beta-Y2Si2O7 [C2/m, #12] (+1.6% strain along [001], no Poisson relaxation) was studied in HSE06@PBE, where its calculated lowest direct band-gap energy E_dir equals 6.554 eV.

Within MACE-MPA-0 (machine-learned potential), tetragonal ordered Zr0.5Ti0.5S2 [P-4m2, #115] is found to have a volume per atom of 19 Å³/atom.

cubic ZnMn2Te4 [Fd-3m, #227] ((110) biaxial strain, ε = -0.8%) was studied in DFT-PBE, where its near-Fermi-level density of states (DOS, window half-width ≈ 0.4 eV) equals 0.487 states/eV per atom, its spin polarisation near the Fermi level equals 38.12 %, its largest on-site spin moment equals 3.668 Bohr magnetons, its strain energy Es equals 0.975 meV/atom and its average in-plane normal stress (+ tensile, − compressive) equals -0.606 GPa.

CoNiSi2 [P4mm] (on the lattice of PtNiSi2) was studied in LDA (VWN), where its near-Fermi-level density of states (DOS, window half-width ≈ 0.2 eV) equals 0.549 states/eV per atom and its average electron speed at the Fermi level equals 3.070 10⁵ m/s.